Simulation summary

At the r2SCAN level, Zr₃Cu₂AuAl₃ in P-62m shows a per-atom electron population of the occupied Zr(4d) states of 3.1, a normalized first moment of the occupied Zr 4d projected density of states about EF of -2.09 eV, a per-atom electron population of the occupied Cu(3d) states of 9.6, a normalized first moment of the occupied Cu 3d projected density of states about EF of -3.66 eV, a per-atom electron population of the occupied Au(5d) states of 9.4 and a normalized first moment of the occupied Au 5d projected density of states about EF of -6.51 eV. According to r2SCAN+rVV10, Y₄Bi₂AsS in P2/m has a modulus of the sulfur nuclear quadrupole coupling e²Qq/h of 2.35 MHz and a maximum sulfur nuclear quadrupole resonance (NQR) frequency of 1.29 MHz.